Calculated properties

DFT-PBEsol predicts that AlN in the NaCl (B1) structure containing 4.17% neodymium on the metal sites (cell and ions relaxed to zero stress, single Al₄₆Nd₂N₄₈ SQS cell) (remark: not checked against measurements) has a cell parameter a of 4.114 Å. r²SCAN+rVV10 gives wurtzite Al₀.₆₇Sc₀.₃₃N with 2.08% Hf on the cation sublattice and 2.08% C on the anion sublattice (fully relaxed, one Al₃₁Sc₁₆HfCN₄₇ SQS, lowest unconstrained polarization switching pathway found for 48 f.u.) a saddle-point volume per cation site of 23.24 Å^3, a lattice parameter ratio c/a of the transition-state structure of 1.467 and a computed bandgap (at the transition state) of 2.45 eV. r²SCAN on HSE06 geometries gives Hf on Zr's site next to La on Zr's site in monoclinic ZrO2 (P21/c) (charge 0, spin 1/2, about C1 symmetry, nucleus: Zr with 7 O at 2.01 to 2.35 Å, 2.12 Å from the atom with the most spin) (remark: a lower, rearranged state exists; the isotropic part is numerically unsure by about 3 MHz; the isotropic part lacks core polarization; in a test radical the isotropic part was over 25% off the all-electron value) an a_iso(⁹¹Zr) of 11.6 MHz. r²SCAN+rVV10 predicts that (001)-oriented polar orthorhombic ZrO₂ (space group Pca2_1) between short-circuited (110)-oriented tungsten electrodes (8 cation planes thick, bcc W strained to fit the film, abrupt single-domain model, polarization counted from cubic fluorite, with 1/2 H added for each outermost cation at its top interface, polarized away from the top interface, at the interface that the polarization points away from) (remark: not checked against measurements) has a N_contacts/A for H(film)–W(electrode) of 7.5 per nm², a minimum H(film)–W(electrode) interatomic distance d_min of 1.78 Å, a mean interfacial bond length between film H and electrode W of 1.95 Å, a N_contacts/A for O(film)–W(electrode) of 17.5 per nm², a minimum O(film)–W(electrode) interatomic distance d_min of 2.03 Å and a mean interfacial bond length between film O and electrode W of 2.16 Å. CCSD(T)//ωB97X-D3(BJ) predicts that the gas-phase ligand exchange CuI + SiCl4 → CuCl + SiCl3I (remark: not checked against measurements) has a ΔrH(298 K) of 60.7 kJ/mol. PBEsol on HSE06 geometries predicts that Pt incorporated on the Ge sublattice (PtGe) in rutile GeO₂ (No. 136) (charge +1, spin 1/2, about D2h symmetry, nucleus: Ge with 6 O at 1.87 to 1.93 Å, 3.47 Å from the atom with the most spin, mean of 4 alike) (remark: the isotropic part lacks core polarization) has a ⁷³Ge isotropic HF parameter a of 1.15 MHz and an anisotropic ⁷³Ge hyperfine coupling constant b (A∥ = a + 2b) of -0.02 MHz. LAK on r²SCAN geometries predicts that a Ga atom (neighbours O at 1.81, 1.87, 1.88 and 1.89 Å; nearest metal Ga at 2.95 Å; 4.23 Å from the defect) at an O vacancy holding one H (charge 0; as H on metal; the missing O was bonded to 3 Ga; nearest metals Ga at 1.8 Å, Ga at 2.1 Å, Ga at 2.1 Å, In at 3.2 Å and Ga at 3.4 Å) in non-crystalline In-Ga oxide of metal composition In:Ga = 1:5 (remark: not checked against measurements; a learned potential made the glass; it may ionize in a larger cell; the isotropic part lacks core polarization; this form is never the stable one in HSE06) has a Fermi contact term of the ⁶⁹Ga nucleus of 88.0 MHz, a ⁶⁹Ga principal hyperfine coupling (smallest in magnitude) of 86.0 MHz, an intermediate-magnitude ⁶⁹Ga A-tensor principal component of 86.0 MHz and a largest-magnitude principal value of the ⁶⁹Ga hyperfine tensor of 93.0 MHz. RPBE on rescaled r²SCAN geometries gives an unsupported (001) film with a thickness of 1.14 nm, made of TaP (No. 109) (8 atomic planes, different top and bottom terminations (top: Ta), ordered array of 9 N adatoms per nm² on the upper surface, at 300 K, current flow in the better-conducting in-plane ⟨100⟩ direction) (remark: not checked against measurements) a G_ball/W (ΔEF = -0.2 eV) of 8.08 G₀/nm, a G_ball/W (ΔEF = -0.1 eV) of 7.46 G₀/nm, a G_ball/W (ΔEF = +0.1 eV) of 4.27 G₀/nm and a G_ball/W (ΔEF = +0.2 eV) of 3.60 G₀/nm. TASK gives substitutional C on the Ga site near the interface of Al₂O₃ on GaN(0001) (in the GaN, 1.3 Å away from interface 1 with Al₂O₃, gallium face (0001)) (remark: one site in one model; one charge is only metastable; the same calculation in HSE06 missed its lab check) a trap energy ET − EV for the 0/-1 transition, with respect to the GaN valence band of 3.28 eV. binary-encounter-Bethe (BEB) theory on Hartree-Fock orbitals with an ωB97M-V threshold gives gaseous Mo(C6H6)2 (name: bis(benzene)molybdenum) (remark: not checked against measurements) a total electron-impact ionization cross section at 8 eV of 2.28 Å², a total electron-impact ionization cross section at 10 eV of 4.26 Å², a total electron-impact ionization cross section at 12 eV of 6.67 Å² and a total electron-impact ionization cross section at 15 eV of 10.4 Å². DFT-r2SCAN predicts that B on Al's site next to Si on Al's site in wurtzite AlN (P63mc) (charge 0, C1 symmetry, local vibrational mode: the 3rd highest of 3, mostly of atoms other than the defect's B and Si, in a phonon gap) (remark: its lab check passed, but had no case like this) has a harmonic wavenumber of 601 cm^-1, a harmonic LVM frequency for ¹⁰B instead of ¹¹B at the defect B site of 604 cm^-1 and a harmonic LVM frequency for ¹⁵N instead of ¹⁴N at one nitrogen located 1.60 Å from the defect boron of 593 cm^-1. DFT-r2SCAN predicts that Ga on In's site next to a vacancy of In in bixbyite In2O3 (Ia-3) (on the In site with 6 O neighbours at a mean 2.19 Å and the In site with 6 O neighbours at a mean 2.19 Å, net spin 1 μB at charge 0 and 0 μB at charge -1) (remark: this method missed its lab check) has an E(0/1-) - E_VBM of 1.40 eV and an E_CBM - E(0/1-) of 0.27 eV. HSE06 on r²SCAN geometries gives an O atom (bonded to 2 In and 1 Ga at 1.89 to 2.15 Å) in non-crystalline In-Ga oxide of metal composition In:Ga = 1:2 (no defects, quench #8) (remark: such values missed their lab check; a learned potential made the glass) a C_Q (e²qQ/h) of ¹⁷O of 5.18 MHz. DFT-r2SCAN predicts that a C interstitial defect (Cᵢ) in cubic GaAs (charge 0, Cs but nearly C2v symmetry, local vibrational mode: the highest of 2, mainly a stretch of As-C) (remark: the ground state's spin is unsure) has a harmonic wavenumber of 779 cm^-1, an ω_harm (64-site cell, 1 k-point) of 785 cm^-1 and a harmonic vibrational wavenumber after ¹²C → ¹³C isotopic substitution of the defect's C of 752 cm^-1. harmonic transition-state theory on RPBE//rev-vdW-DF2 gives the reaction AlH2* → AlH* + H* on Al/Cu-terminated η2-CuAl(001) (axes b < c < a) a log₁₀ of the forward rate constant kf (s⁻¹) at 200 °C of 7.9, a log₁₀ of the forward rate constant kf (s⁻¹) at 300 °C of 8.9, a log₁₀ of the forward rate constant kf (s⁻¹) at 400 °C of 9.5 and a lg(k_rev/s⁻¹) at 300 °C, site-normalised, unit coverages of 8.7. DFT-r2SCAN gives an O atom (bonded to 2 Ga and 1 Zn; 2.81 Å from the defect) at an O vacancy (charge 0; the missing O was bonded to 3 Ga; nearest metals Ga at 1.4 Å, Ga at 1.6 Å, Ga at 2.0 Å, Zn at 3.4 Å and Ga at 3.5 Å) in non-crystalline Ga-Zn oxide of metal composition Ga:Zn = 2:1 (remark: such values missed their lab check; a learned potential made the glass) a C_Q (e²qQ/h) of ¹⁷O of 5.91 MHz and an asymmetry parameter η of the electric field gradient tensor of 0.40. HISS predicts that a Si-vacancy complex (VGe–SiGe) in diamond-cubic Ge (No. 227) (net magnetization 2 μB (q = -2), 1 μB (q = -3)) (remark: the spin is unsure; the pair isn't bound at some charges; such values missed their lab check) has an Eem^vert (e⁻ capture, initial q = -2) of 0.15 eV, a vertical optical transition energy for electron ionization at q = -3 of 0.38 eV, an Eem for hole capture at q = -3 (vertical, if radiative) of 0.68 eV and a vertical optical transition energy for hole ionization at q = -2 of 0.92 eV. PBEsol on HSE06 geometries predicts that Co incorporated on the La sublattice (CoLa) in A-La₂O₃ (net charge 0, S = 2 spin state, roughly Cs-symmetric) has a combined contribution of all cobalt atoms to the net spin magnetisation of 2.83 electrons, a combined contribution of all lanthanum atoms to the net spin magnetisation of 0.07 electrons and a combined contribution of all oxygen atoms to the net spin magnetisation of 1.10 electrons. DFT-r2SCAN predicts that an O atom (bonded to 4 Zn; 3.34 Å from the defect) at an O vacancy (charge +2; the missing O was bonded to 3 In and 1 Zn; nearest metals Zn at 2.1 Å, In at 2.4 Å, In at 2.5 Å, In at 3.0 Å and Zn at 3.7 Å) in non-crystalline In-Zn oxide of metal composition In:Zn = 2:1 (remark: not checked against measurements; a learned potential made the glass; includes a lasting rearrangement of the glass; without the cell's charged background, about 0.2 eV higher per unit of positive charge; with the core hole its sign may differ) has an initial-state O 1s binding energy relative to the average for oxygen in the defect-free film of 0.57 eV and a defect-induced initial-state shift in the O 1s binding energy of the same atom of 0.16 eV. optB86b-vdW gives a bilayer of H-MoSeTe (Te-Mo-Se from the bottom) on H-MoSeTe (Se-Mo-Te from the bottom) in AbA BaB stacking (registry given bottom first, anions in caps) (remark: not checked against measurements) a rigid-layer shear (C) mode frequency of 19.6 cm^-1 and a rigid-layer LBM frequency of 27.6 cm^-1. DFT-r2SCAN predicts that a N interstitial defect (Nᵢ) in α-Al₂O₃ (in the q = +3 charge state) has a N self-force constant along the softest principal axis of 25.2 eV/Å², an intermediate principal value of the onsite force-constant tensor Φii of the nitrogen atom of 25.2 eV/Å² and a maximum principal value of the onsite force-constant tensor Φii of the nitrogen atom of 41.5 eV/Å². r²SCAN-D4//ωB97X-D3(BJ) gives the reactant complex of the gas-phase oxidative addition Ru(Me-amd)2(CO) + N2H4 → Ru(Me-amd)2(NH2)2(CO) (singlet; Me-amd: N,N'-dimethylacetamidinate) (remark: not checked against measurements) a H(298 K) − ΣH(free reactants, 298 K) of -116.4 kJ/mol. r²SCAN molecular dynamics predicts that one impact of a neutral 50 eV Ar atom on α-cristobalite SiO₂(101) bearing 4.9 single silanol groups per nm² (incident along the normal, aimed at a point 0.1 Å from the highest Si atom, on a line that passes 0.87 Å from O at the top and 1.68 Å from H 0.1 Å above the top, slab at 0 K) (remark: not checked against measurements; one trajectory, not a mean) has a kinetic energy Ek of Ar after scattering from the surface of 4.30 eV, a fraction of incident energy retained by the reflected Ar of 8.6 %, a polar emission angle of reflected argon, measured from the target normal of 54 degrees and a scattering angle of reflected Ar relative to the incident direction of 126 degrees. TASK on r²SCAN+rVV10 geometries predicts that wurtzite Al₀.₆₇Sc₀.₃₃N(0001) sandwiched between short-circuited Ru(0001) electrodes (8 cation planes thick, ordered alloy with zigzag chains of the rarer cation, hcp Ru strained to fit the film, abrupt single-domain model, with 1 N added for each outermost cation at its top interface) (remark: not checked against measurements; such voltages were far off in lab checks, mostly with the wrong sign) has a Vbi at D = 0 (top electron barrier minus bottom) of 0.78 V.